DFT results

Compound & Space group & Method & Result \\
\hline
double perovskite Sr2FeIrO6 & #12 & r²SCAN+U & magnetisation 0.67 T; spin polarisation at Fermi level -100 % \\
NaLiMnCl6 & P312 & r²SCAN+U & site moments (Mn) 3.18 μB; site moments (Cl) -0.06 μB \\